Computed values

* wurtzite AlN, Ge-vacancy pair (Ge_Al–Va_N), overall spin moment 0 μB when the defect charge is +2, 1 μB when it is +1: r2SCAN + one-dimensional multiphonon theory with HSE06 coupling (remark: other routes probably dominate; such values missed their lab check badly, and real capture can be far faster) direct multiphonon capture cross-section at 300 K (hole capture at charge +1) 2.7e-23 cm²
* 4H-SiC in P63mc, vacancy of Si next to interstitial F, on the hexagonal site of Si, net spin 0 μB at charge +1 and 1 μB at charge 0: DD-r2SCAN + one-dimensional multiphonon theory with HSE06 coupling (remark: the same atoms are lower as another defect; the spin is unsure; such values missed their lab check badly, and real capture can be far faster) direct multiphonon capture cross-section at 300 K (hole capture at charge 0) 2.3e-14 cm²
* C in #227, Ge-Mg pair (Ge_C–Mg_C), overall spin moment 1 μB when the defect charge is -1, 0 μB when it is -2: DD-r2SCAN + one-dimensional multiphonon theory with HSE06 coupling (remark: it has rearranged away from the named sites; the pair isn't bound at some charges; such values missed their lab check badly, and real capture can be far faster) direct multiphonon capture cross-section at 300 K (electron capture at charge -1) 9.5e-19 cm²
* beta-Ga2O3, K on the Ga site, Ga site in a shell of 6 O, mean radius 2.00 Å, charge states -1 and -2 with net moments of 1 μB and 0 μB respectively: r2SCAN + one-dimensional multiphonon theory with HSE06 coupling (remark: one charge is never the lowest (negative U); such values missed their lab check badly, and real capture can be far faster) direct multiphonon capture cross-section at 300 K (electron capture at charge -1) 7.7e-21 cm²
* InGaZnO4 in #10, Mg-Zn pair (Mg_Zn–Zn_Ga), ordered cation arrangement, net magnetization 1 μB (q = 0), 0 μB (q = -1): r2SCAN + one-dimensional multiphonon theory with HSE06 coupling (remark: from an extrapolated curve; near or past the s-wave limit, so it only shows fast capture; such values missed their lab check badly, and real capture can be far faster) direct multiphonon capture cross-section at 300 K (hole capture at charge -1) 3.1e-14 cm²
* monoclinic HfO2 in #14, Lu-Lu pair (Lu_Hf–Lu_Hf), overall spin moment 1 μB when the defect charge is +1, 0 μB when it is 0: HISS + one-dimensional multiphonon theory with HSE06 coupling (remark: the host also self-traps holes; from an extrapolated curve; near or past the s-wave limit, so it only shows fast capture; such values missed their lab check badly, and real capture can be far faster) direct multiphonon capture cross-section at 300 K (hole capture at charge 0) 2.9e-14 cm²
* zincblende GaAs in #216, interstitial Ta, overall spin moment 3 μB when the defect charge is +2, 2 μB when it is +1: HISS + one-dimensional multiphonon theory with HSE06 coupling (remark: from an extrapolated curve; other routes probably dominate; such values missed their lab check badly, and real capture can be far faster) direct multiphonon capture cross-section at 300 K (electron capture at charge +2) 8.3e-18 cm²
* alpha-Al2O3 in #167, C-vacancy pair (C_O–Va_O), spin state with total moment 0 μB for defect charge +2 and 1 μB for defect charge +1, metastable form of the defect at charge +1: HSE06 + one-dimensional multiphonon theory (remark: it has rearranged away from the named sites; a lower electronic state was found; the carrier changes its orbital on the way; from an extrapolated curve; such values missed their lab check badly, and real capture can be far faster) direct multiphonon capture cross-section at 300 K (hole capture at charge +1) 2e-21 cm², direct multiphonon capture cross-section at 150 K (hole capture at charge +1) 1.4e-22 cm², direct multiphonon capture cross-section at 450 K (hole capture at charge +1) 1.1e-20 cm², direct multiphonon capture coefficient at 300 K (hole capture at charge +1) 1.6e-14 cm³/s, activation energy of the capture cross-section near 300 K (hole capture at charge +1) 0.11 eV
* ZrSiO4 in I41/amd, N on O's site, net spin 1 μB at charge 0 and 0 μB at charge -1: DD-r2SCAN + one-dimensional multiphonon theory with HSE06 coupling (remark: other routes probably dominate; such values missed their lab check badly, and real capture can be far faster) direct multiphonon capture cross-section at 300 K (hole capture at charge -1) 1.1e-19 cm²
* c-Si, Bi-C pair (Bi_Si–C_Si), overall spin moment 1 μB when the defect charge is 0, 0 μB when it is -1: HISS + one-dimensional multiphonon theory with HSE06 coupling (remark: such values missed their lab check badly, and real capture can be far faster) direct multiphonon capture cross-section at 300 K (electron capture at charge 0) 2.9e-14 cm²
* HfZrO4 in #7, oxygen–zirconium divacancy (Va_O–Va_Zr), O site, 2 Hf + 1 Zr neighbours at a mean 2.11 Å, net moment 1 μB at charge +1 and 0 μB at charge 0, metastable form at charge 0: DD-r2SCAN + one-dimensional multiphonon theory with HSE06 coupling (remark: the host also self-traps holes; from an extrapolated curve; near or past the s-wave limit, so it only shows fast capture; such values missed their lab check badly, and real capture can be far faster) direct multiphonon capture cross-section at 300 K (hole capture at charge 0) 1.7e-14 cm²
* alpha-quartz SiO2, Al-H pair (Al_Si–H_i), overall spin moment 1 μB when the defect charge is +1, 0 μB when it is 0: HISS + one-dimensional multiphonon theory with HSE06 coupling (remark: from an extrapolated curve; such values missed their lab check badly, and real capture can be far faster) direct multiphonon capture cross-section at 300 K (hole capture at charge 0) 8.9e-16 cm²